## clean MgO(100) surface, N atom (bonded to 2 C and Ti, and to Mg of the surface; N-C 1.46 Å, N-Ti 2.05 Å, N-surface Mg 2.32 Å; one of 2 alike) of intact adsorbed Ti(NMe2)4, adsorbed at a surface density of 0.71 × 10¹⁴ per cm²
r2SCAN on r2SCAN+rVV10 geometries results
net Bader charge of the nitrogen atom in the ground state: -1.29 e
Bader charge of N with the core hole (hole charge included): -1.22 e
ΔN$_{Bader}$ of the adsorbate (core-hole state minus ground state, overestimates charge transfer): 0.14

## amorphous HfO$_{2}$ capacitor with TiN(001) electrodes and 5.2 excess O atoms per nm², N atom (bonded to 5 Ti at 2.01 to 2.12 Å; 3.0 Å from the defect's centre; 2.2 Å into the electrode from the electrode's outer plane) at F on N's site (in the electrode's outer plane) in a stack
r²SCAN results
remark: one small model of the interface; the stack has a lower, rebuilt form; includes a wider rearrangement of the stack; atoms move off their sites
ground-state net Bader charge on the nitrogen atom: -1.69 e

## F-covered GaN(0001) (3 F per 4 topmost Ga), surface N atom (bonded to 4 Ga; 2.3 Å below the surface's top heavy atom; one of 7 alike)
r2SCAN on r2SCAN+rVV10 geometries results
remark: the slab has an unscreened polarization field
net Bader charge of the nitrogen atom in the ground state: -1.56 e
Bader charge of N with the core hole (hole charge included): -1.32 e
range of initial-state N 1s core-level shifts among like atoms (max − min): 0.05 eV

## hydroxylated monoclinic HfO2(-111), with 2.3 terminal OH and 2.3 bridging OH per nm², N atom (bonded to 2 C and Si, and to Hf of the surface) of intact adsorbed SiMe2(NMe2)2, coverage 0.76 per nm²
r2SCAN on r2SCAN+rVV10 geometries results
net Bader charge of the nitrogen atom in the ground state: -1.46 e
Bader charge of N with the core hole (hole charge included): -1.30 e
ΔN$_{Bader}$ of the adsorbate (core-hole state minus ground state, overestimates charge transfer): 0.14